{"compound": "TaSi2C3", "space_group": "#156", "method": "PBEsol", "cell length a [Å]": 3.157, "lattice constant c [Å]": 8.046, "ρ [g/cm3]": 6.530, "mean nearest-neighbour (NN) spacing [Å]": 1.931, "min. Si–1NN distance [Å]": 1.907, "maximum first-shell bond length around silicon [Å]": 1.933}
{"compound": "CaCuSi", "space_group": "#189", "method": "SevenNet-0 (machine-learned potential)", "ΔE_f [eV/atom]": -0.29}